LDA+U gives KNaPuCl6 (Cm) a magnetic moment of 0.44 μ_B/atom.
DFT (r2SCAN) predicts that tetragonal K1 La1 Nb2 O6 (I-42m) has an average volume per atom of 13.0 Å3/atom.